| formula | space group | system | functional | remark | result |
|---|---|---|---|---|---|
| Bi2O6U (11-20) | P-3m1 | 3.9 Å thick film | HSEsol | - | E_vac − E_VBM 7.0 eV |
| Sr2NiTaO6 | I4/m | La substituting for Sr, 1 in 8 | HISS | - | M_tot per cell 5 μ_B; highest spin magnetic moment among all atomic sites 1.277 μ_B |
| Fe15Pd | Pm-3m | neutral Pd-on-Fe antisite (site 4 of 4), 32-atom cell | DFT-LDA | - | near-Fermi-level density of states (DOS, window half-width ≈ 0.4 eV) 1.116 states/eV per atom; electron spin polarization in an energy window around EF 10.75 %; M_tot per cell 60.4 μ_B; highest spin magnetic moment among all atomic sites 2.188 μ_B |
| MnAu2Ag6 | C2/m | - | DFT-LDA | - | near-Fermi-level density of states (DOS, window half-width ≈ 0.2 eV) 0.361 states/eV per atom; highest spin magnetic moment among all atomic sites 3.882 μ_B |
| As4Ga6InP3 | R3m | neutral P-on-Ga antisite (PGa) (site 4 of 6), 42-atom cell, μi = μi(pure element) | HSE06 hybrid DFT | doubtful: it includes the strain energy of another functional's geometry | defect formation energy 3.1 eV |
| tetragonal O3W | P4/ncc | Pt atom occupying a W lattice site (PtW), 1 of 8 replaced | CAM-B3LYP | - | M_tot per cell 2 μ_B; highest spin magnetic moment among all atomic sites 0.970 μ_B |
| N6NbTiZr4 | P3m1 | neutral N vacancy (VN) (site 5 of 6), 48-site supercell | GGA-PBEsol | - | near-Fermi-level density of states (DOS, window half-width ≈ 0.4 eV) 0.364 states/eV per atom |
| GeTa5 | Cmmm | - | r2SCAN meta-GGA | - | average volume per atom 18 Å³/atom |
| AgAu2Cu3In8 | P1 | - | MACE-MPA-0 (machine-learned potential) | - | average volume per atom 22 Å³/atom |
| CuGa2LaZn | I-4m2 | Co atom occupying a Cu lattice site (CoCu), 1 of 5 replaced | HSEsol | - | near-Fermi-level density of states (DOS, window half-width ≈ 0.4 eV) 0.334 states/eV per atom; electron spin polarization in an energy window around EF -1.18 %; M_tot per cell 1.801 μ_B; highest spin magnetic moment among all atomic sites 1.984 μ_B |
| AsF4N2P | Cm | - | PBEsol+D3(BJ) | - | E_form -1.3 eV atom⁻¹ |
| Pd5Te | Cmmm | - | HSE06 hybrid DFT | - | near-Fermi-level density of states (DOS, window half-width ≈ 0.2 eV) 0.456 states/eV per atom |
| CaPS3 | - | Se atom occupying a P lattice site (SeP) in a sheet, 1 of 6 replaced | HSE06 hybrid DFT | - | M_tot per cell 1 μ_B |
| V4W3 | I4/mmm | - | PET-OMAD-S (machine-learned potential) | - | average volume per atom 14 Å³/atom |
| Au3CuMg2 (010) | Cmmm | 6.7 Å thick film | MS-B86bl | - | calculated VBM–CBM gap 0.0 eV |
| BaSr3SnS5 | Cm | - | DFT-LDA | - | E_form -1.9 eV atom⁻¹ |